{"formula": "α-quartz SiO2", "case": "O_i–Sn_Si center, charge +2, spin 1, about C1 symmetry, nucleus: O with 2 Si at 1.57 to 1.65 Å, 3.43 Å from the atom with the most spin", "xc": "DFT-HSE06", "principal ¹⁷O hyperfine value (smallest in size) [MHz]": -2.12, "principal ¹⁷O hyperfine value (middle in size) [MHz]": -2.31, "principal ¹⁷O hyperfine value (largest in size) [MHz]": -7.07, "core-polarization part of the isotropic ¹⁷O hyperfine coupling [MHz]": 1.09}